Calculated properties

| Compound | Space group | System | Theory | Remark | Energy of formation ΔE_f at the BEEF-vdW level [eV/atom] | Formation energy uncertainty from the BEEF-vdW ensemble [eV/atom] | Uncertainty in the energy above the competing-phase mixture [meV/atom] | Proportion of ensemble members predicting it to be more stable than the competing-phase mixture [%] |
|---|---|---|---|---|---|---|---|---|
| PbGeF8 | No. 65 | compare: mixture | BEEF-vdW | relaxed again to an a axis 9% longer than its try's | -2.151 | 0.192 | 29 | 59 |
| Ni6BP2 | P-62m | compare: mixture | BEEF-vdW | - | -0.423 | 0.119 | 46 | 80 |